Compound	Case	Functional	Remark	Result
surface reaction MoI3_ads → MoI2_ads + I_ads on single-crystal Mo(321)	-	harmonic transition-state theory on RPBE//rev-vdW-DF2	a bond is so stretched that an adsorbate may be little more than its pieces	log₁₀ of the forward rate constant kf (s⁻¹) at 200 °C 11.7; log₁₀ of the forward rate constant kf (s⁻¹) at 300 °C 11.8; log₁₀ of the forward rate constant kf (s⁻¹) at 400 °C 11.8
surface reaction CH3CH2CH2C_ads → CH3CH2CHC_ads + H_ads on single-crystal Ru(10-11)	-	harmonic transition-state theory on optB88-vdW//rev-vdW-DF2	the same calculation in rev-vdW-DF2 missed its lab check on barriers	log₁₀ of the forward rate constant kf (s⁻¹) at 200 °C 8.1; log₁₀ of the forward rate constant kf (s⁻¹) at 300 °C 9.0; log₁₀ of the forward rate constant kf (s⁻¹) at 400 °C 9.7; log10 kb (s⁻¹ per site, unit coverages) at 300 °C 7.8
surface reaction CHCF_ads → CCF_ads + H_ads on single-crystal Ir(111)	-	harmonic transition-state theory on r²SCAN+rVV10//rev-vdW-DF2	the same calculation in rev-vdW-DF2 missed its lab check on barriers	log₁₀ of the forward rate constant kf (s⁻¹) at 200 °C -1.2; log₁₀ of the forward rate constant kf (s⁻¹) at 300 °C 1.3; log₁₀ of the forward rate constant kf (s⁻¹) at 400 °C 3.1; log10 kb (s⁻¹ per site, unit coverages) at 300 °C 6.2; log₁₀ of the surface reaction probability per collision from the gas phase at 300 °C 0.0
reaction Rh(C2H4)2(Cp)* → Rh(C2H4)(Cp)* + C2H4* on Rh(111) precovered with 5.7 NH per nm²	slab area 1.57 × 10⁻¹⁴ cm² per cell	harmonic transition-state theory on rev-vdW-DF2	this method missed its lab check on clean surfaces' barriers; may be too fast, as any rise to the separated fragments isn't counted	log₁₀ of the forward rate constant kf (s⁻¹) at 200 °C -1.9; log₁₀ of the forward rate constant kf (s⁻¹) at 300 °C 1.0; log₁₀ of the forward rate constant kf (s⁻¹) at 400 °C 3.1; log10 of the reactive uptake coefficient at 300 °C, excluding site blocking by the layer -9.5
the reaction MoCl5* + H* → MoCl4* + HCl* on Si-terminated hexagonal MoSi2(10-11)	-	harmonic transition-state theory on optB88-vdW//rev-vdW-DF2	the same calculation in rev-vdW-DF2 missed its lab check on barriers; the surface itself rearranges; the saddle is only one stage's, and another may be higher; DFT didn't follow the whole path	log₁₀(k1/s⁻¹), forward step, per site with θ = 1 for each adsorbed reactant, T = 200 °C -1.9; log₁₀(k1/s⁻¹), forward step, per site with θ = 1 for each adsorbed reactant, T = 300 °C 1.0; log₁₀(k1/s⁻¹), forward step, per site with θ = 1 for each adsorbed reactant, T = 400 °C 3.1; log10 kb (s⁻¹ per site, unit coverages) at 300 °C 6.5